| formula | system | method | remark | log10(k/s⁻¹) at 100 °C | log10(k/s⁻¹) at 200 °C | log10(k/s⁻¹) at 300 °C | log10(k/s⁻¹) at 400 °C |
|---|---|---|---|---|---|---|---|
| a-SiO2 with 4.1 OH/nm² | reaction O-H* + (O)2AlMe* → (O)3Al* + CH4 (later ligand exchange; following O-H* + AlMe3 → O-AlMe2* + CH4 and then O-H* + O-AlMe2* → (O)2AlMe* + CH4; the grafted Al is bonded to two O and one OH of the surface), 1.45 nm² cell | transition-state theory on ωB97M-V//r2SCAN+rVV10 with a CCSD(T) cluster correction | r2SCAN+rVV10 missed its lab check on barriers; one patch of a glass that a learned potential made | -2.3 | 0.8 | 2.8 | 4.2 |